Computed values

monoclinic HfO2, La incorporated on the Hf sublattice complexed with W incorporated on the Hf sublattice (La_Hf–W_Hf), charge -2, spin 3/2, about C1 symmetry, nucleus: Hf with 7 O at 2.01 to 2.25 Å, 3.87 Å from the atom with the most spin by DD-PBE0 on HSE06 geometries (remark: hardly checked against measurements for such a metal; the isotropic part lacks core polarization) → ¹⁷⁷Hf Fermi contact hyperfine interaction 5.21 MHz, dipolar ¹⁷⁷Hf hyperfine coupling constant T (A∥ = a_iso + 2T) -0.34 MHz